We ran PBEsol on r2SCAN+rVV10 geometries on a free-standing (001) slab of polar orthorhombic (Pca21) ZrO2 with 6 cation layers (polar axis along c, 1×2 cell, F⁻ adsorption on the positive face and F-for-O substitution on the negative face, 3 of each per 53 Å² cell) (remark: not checked against measurements; includes the effect of the field from its faces' net charge) and found that its surface excess energy per unit area, averaged over the top and bottom surfaces and referenced to the crystal and free HF and H2O at 0 K is 0.432 J m⁻² and its ΔE vs. bulk m-phase (P21/c) and free HF and H2O at 0 K is 172.2 meV per cation.
We ran r2SCAN on r2SCAN+rVV10 geometries on a free-standing (011) slab of polar orthorhombic (Pca21) HfO2 with 8 cation layers (c is the polar axis, no adsorbates, in-plane lattice allowed to relax, areas and surface polarity labels refer to the as-cut slab) (remark: not checked against measurements; the film left that phase as it relaxed, and what it became depends on the search) and found that its slab energy in excess of the bulk crystal divided by the total area of both surfaces is 1.145 J m⁻², its ΔE_tot w.r.t. the bulk P21/c phase is 393.4 meV per cation and its ΔE_vac (P+ surface minus P− surface) is 0.00 eV.
We ran PBEsol on r2SCAN+rVV10 geometries on a free-standing (111) slab of polar orthorhombic (Pca21) Hf0.5Zr0.5O2 with 5 cation layers (polar axis c, Hf and Zr in alternate planes, with 1 × (3 O replaced by 2 N) on each face per 45 Å² cell) (remark: not checked against measurements; includes the effect of the field from its faces' net charge) and found that its surface excess energy per unit area, averaged over the top and bottom surfaces and referenced to the crystal and free NH3 and H2O at 0 K is 2.907 J m⁻², its ΔE vs. bulk m-phase (P21/c) and free NH3 and H2O at 0 K is 878.7 meV per cation and its substitution energy relative to the bare film per 3 O replaced with 2 N, with NH3 as reactant and H2O as product (negative if favourable) is 4.410 eV.